At the DFT (LDA) level, TaNbW2S4Se4 (P-6m2) (remark: doubtful: it includes the strain energy of another functional's geometry) shows an E_f of -0.93 eV/atom.
At the DFT-r2SCAN level, a neutral Zn monovacancy in ZnAl3C3 (R3m) (28-atom cell, from the pure elements) shows a formation energy of 3.06 eV.
At the revTPSS level, Ba2ZrTaO6 (Fm-3m) (remark: doubtful: it includes the strain energy of another functional's geometry) shows a mixing energy relative to BaZrO3 and BaTaO3 in the Pm-3m structure of -6.068 meV atom⁻¹.
According to HSE06@PBE, a sheet of As2S3 (P-1) (1 layer) has an EA of 3.10 eV.
At the DFT-PBE level, the (110) surface of CsCl-type RuSi (Pm-3m) (8.3 Å film) shows a mean nearest-neighbor separation of 2.491 angstrom, a vertical distance between the film's topmost and bottommost nuclei of 6.250 angstrom and a separation of the closest pair of atoms of 2.442 angstrom.
At the r2SCAN+rVV10 level, TaWC (P3m1) shows an E_f of -0.40 eV/atom.
At the DFT-r2SCAN level, HgLi3 (Fm-3m) shows a N(E) within ~0.2 eV of EF of 0.396 states/eV per atom and a mean Fermi velocity ⟨vF⟩ of 8.343 10⁵ m/s.
At the DFT-r2SCAN level, Ag substituting for Pt (site 2 of 4) in TiPtSi2 (Pm) (1 in 8) (remark: doubtful: it includes the strain energy of another functional's geometry) shows a substitution energy E_sub of 1.97 eV.